{"formula": "Si", "case": "Mn_{Si}, charge -1, spin 2, about Cs symmetry, nucleus: Mn with 4 Si at 2.43 to 2.47 Å, part of the defect and with the most spin", "xc": "PBEsol on HSE06 geometries", "remark": "may be spin-contaminated", "integrated spin magnetization in the atom's Voronoi volume [electrons]": 3.671}
{"formula": "monoclinic HfO₂", "case": "Ni_{Hf}, charge 0, spin 1, about C1 symmetry, nucleus: Hf with 7 O at 2.03 to 2.21 Å, 4.11 Å from the atom with the most spin", "xc": "PBEsol on HSE06 geometries", "remark": "the ground state is unsure; not a gapped ground state in this method", "integrated spin magnetization in the atom's Voronoi volume [electrons]": -0.005}
{"formula": "Si2N2O", "sg": "Cmc21", "case": "F on O's site next to a vacancy of Si, charge -1, spin 1, about C1 symmetry, nucleus: Si with 1 O at 1.62 Å and 3 N at 1.69 to 1.74 Å, 3.41 Å from the atom with the most spin", "xc": "DD-PBE0 on HSE06 geometries", "integrated spin magnetization in the atom's Voronoi volume [electrons]": 0.004}
{"formula": "β-N₄Si₃", "case": "Ti_{Si}-Vac_{N} pair, charge -3, spin 1, on the N site with 3 Si at a mean 1.74 Å, about Cs symmetry, nucleus: Si with 4 N at 1.67 to 1.77 Å, 2.95 Å from the atom with the most spin, mean of 2 alike", "xc": "r2SCAN on HSE06 geometries", "remark": "the ground state is unsure", "integrated spin magnetization in the atom's Voronoi volume [electrons]": 0.025}
{"formula": "alpha-quartz O₂Si", "sg": "#154", "case": "F_{O}-Ge_{Si} pair, charge 0, spin 1/2, about C1 symmetry, nucleus: Si with 4 O at 1.61 to 1.62 Å, 2.98 Å from the atom with the most spin", "xc": "PBEsol on HSE06 geometries", "integrated spin magnetization in the atom's Voronoi volume [electrons]": 0.003}
{"formula": "4H-CSi", "case": "F_{C}-N_{C} pair, 4H polytype, charge +1, spin 1/2, on the hexagonal site of C and the quasi-cubic site of C, about C1 symmetry, nucleus: C with 4 Si at 1.88 to 1.91 Å, 4.87 Å from the atom with the most spin", "xc": "r2SCAN on HSE06 geometries", "remark": "this charge is never the stable one", "integrated spin magnetization in the atom's Voronoi volume [electrons]": 0.034}
{"formula": "zinc blende GeSi", "sg": "#216", "case": "Vac_{Ge}, an ordered alloy, charge -1, spin 1/2, about Cs symmetry, nucleus: Si with 4 Ge at 2.40 to 2.43 Å, 7.52 Å from the atom with the most spin", "xc": "r2SCAN on HSE06 geometries", "remark": "a lower, rearranged state exists; the state is in doubt; the ground state is unsure", "integrated spin magnetization in the atom's Voronoi volume [electrons]": 0.035}